DFT results

Ba2LaSbO6 [C2/m], (010) surface, 9.1 Å film | GGA-PBEsol | calculated E$_{g}$ 2.06 eV
Hf$_{3}$TiSi$_{2}$C$_{6}$ [No. 157] | PET-OMAD-S (machine-learned potential) | bulk modulus B 165 GPa
niobium tungsten selenide (NbWSe$_{4}$) [No. 187], $\mathrm{Cl_{Se}}$ defect (next to 3 Nb), 1 in 16 | GFN1-xTB (tight binding) | density of states N(E) averaged over approximately E$_{F}$ ± 0.4 eV 0.438 states/eV per atom
zinc telluride (ZnTe), (110) slab, 6.6 Å film | MACE-MPA-0 (machine-learned potential) | surface formation energy 0.21 J/m2; vs expt.: surface energy = 0.56 J/m² ((110) face, fracture energy, fracture experiments)